Simulation summary

We ran DFT-PBEsol on the band of the O-H stretch of OH bonded to Si (2 modes per cell) at the reacting site before the step O-SiMe3* + AlCl3 → O-AlCl2* + SiMe3Cl (earlier: SiMe3(NMe2) binds at O-H and loses NMe2 as HNMe2) on hydroxylated α-cristobalite SiO2(101) (single silanols, 4.9 OH/nm²) (1.6 nm² per periodic cell) and found that its mean length of the stretching bonds is 0.977 Å.